Simulation summary

Compound & Space group & Case & Theory & Remark & Result & experiment \\
\hline
Ni$_{3}$PtCo$_{2}$ & R$\bar{3}$m & - & hybrid DFT (HSE06) & - & calculated VBM–CBM gap 0.00 eV & - \\
NiCo$_{4}$Ru$_{3}$Fe$_{2}$ & Pm & - & DFT (LDA) & - & density of states within about 0.4 eV of the Fermi energy 1.404 states/eV per atom; spin polarisation in the vicinity of the Fermi level -4.07 %; maximum local spin moment 2.228 μ_B & - \\
MnBaAs$_{2}$O$_{8}$ & C2/m & (1 0 0) surface, t$_{film}$ = 12.1 Å & r2SCAN+rVV10 & not the ground state & calculated VBM–CBM gap 0.79 eV & - \\
Ti3Se4 & P63/m & C substituting for Se (6-fold site), 1 in 16 & r2SCAN+D3(BJ)-ATM & doubtful: the average over energy may be far from the value at the Fermi level itself, and can even change the other way & density of states within about 0.4 eV of the Fermi energy 0.585 states/eV per atom & - \\
MnCr$_{2}$V & I4/mmm & - & r2SCAN-L & - & density of states within about 0.2 eV of the Fermi energy 0.619 states/eV per atom & - \\
scandium(III) selenide & P2$_{1}$/m & (1 0 0) surface, t$_{film}$ = 13.0 Å & DFT-PBEsol & - & calculated VBM–CBM gap 0.90 eV & bulk Sc2Se3 (Fddd): band gap = 2.13 eV \\
PtScMg & Pnma & neutral scandium-on-magnesium antisite defect, simulation box of 24 atoms & DFT-PBEsol & - & density of states within about 0.4 eV of the Fermi energy 0.723 states/eV per atom & - \\
ZnAuNb$_{4}$C$_{2}$ & P$\bar{6}$m2 & neutral native carbon interstitial, simulation box of 32 atoms & DFT (r2SCAN) & - & maximum host-atom displacement 0.185 Å & - \\
La2AgAu3Sn4 & P-4m2 & neutral Au vacancy (4-fold site), 30-atom cell & DFT-PBEsol & - & density of states within about 0.4 eV of the Fermi energy 0.420 states/eV per atom & - \\
PdTa & P4/mmm & (1 1 0) surface, t$_{film}$ = 11.8 Å & DFT (LDA) & - & workfunction 4.59 eV & - \\
CoRhTa$_{4}$ & P4/mcc & aluminum substitutional on cobalt, sublattice concentration 1/4 & r2SCAN+rVV10 & - & density of states within about 0.4 eV of the Fermi energy 0.813 states/eV per atom & - \\
Al$_{5}$CuCo & R3m & (11$\bar{2}$0) surface, t$_{film}$ = 4.2 Å & DFT (r2SCAN) & - & density of states within about 0.2 eV of the Fermi energy 0.413 states/eV per atom; maximum local spin moment 1.652 μ_B & - \\